Task: estimate the DFT (r2SCAN) result for Sn2Si3C3 [Pm] (+1% biaxial strain in the (100) plane, other dimensions held).
Answer: electronic DOS in a window of about ±0.2 eV centered on the Fermi energy 0.175 states/eV per atom, E_strained − E_unstrained 2.156 meV per atom and mean in-plane stress σ_∥ (positive = tensile) 2.229 GPa

Q: What does hybrid DFT (HSE06) give for Ru5Ge [P2/m] (+2% uniaxial strain along [010])?
A: The electronic DOS in a window of about ±0.2 eV centered on the Fermi energy is 0.710 states/eV per atom, the E_strained − E_unstrained is 4.460 meV per atom and the uniaxial stress (tension positive) is 5.557 GPa.

Task: estimate the hybrid DFT (HSE06) result for Au2 Br1 Na3 [P4/mmm, #123].
Answer: electronic DOS in a window of about ±0.2 eV centered on the Fermi energy 0.091 states/eV per atom

Q: What does DFT-PBEsol give for CrGe2 [I4/mmm]?
A: The electronic DOS in a window of about ±0.2 eV centered on the Fermi energy is 0.249 states/eV per atom, the average Fermi velocity is 2.256 10⁵ m/s, the Voigt–Reuss–Hill shear modulus is 127.4 GPa, the E_VRH is 302.9 GPa, the elastic stiffness c11 is 292.1 GPa and the elastic stiffness c12 is 104.1 GPa.

Task: estimate the DFT-PBEsol result for Mo1 N1 [Pm-3m, #221].
Answer: electronic DOS in a window of about ±0.2 eV centered on the Fermi energy 0.386 states/eV per atom, orientationally averaged unscreened plasma frequency 5.454 eV and direction-averaged resistivity scaling figure of merit (ρ_0λ) 9.528 10⁻¹⁶ Ω m²

Task: estimate the EV93 result for Ca4Pt2FeNiN2 [I4/mmm] (-1.6% biaxial strain in the (001) plane).
Answer: electronic DOS in a window of about ±0.2 eV centered on the Fermi energy 0.341 states/eV per atom, spin polarisation of the electronic states near the Fermi level 31.36 % and highest spin magnetic moment among all atomic sites 2.240 Bohr magnetons

Task: estimate the hybrid DFT (HSE06) result for Y3PtAl3Si2 [P-62m].
Answer: electronic DOS in a window of about ±0.2 eV centered on the Fermi energy 0.327 states/eV per atom, Voigt–Reuss–Hill shear modulus 70.67 GPa, E_VRH 173.4 GPa, elastic stiffness c11 169.7 GPa, elastic stiffness c12 70.77 GPa and elastic stiffness c13 66.02 GPa

Q: What does optB88-vdW+SOC give for TiIrCoIn [F-43m]?
A: The electronic DOS in a window of about ±0.2 eV centered on the Fermi energy is 0.440 states/eV per atom, the highest spin magnetic moment among all atomic sites is 0.990 Bohr magnetons and the magnitude of the largest atomic orbital magnetic moment is 0.016 Bohr magnetons.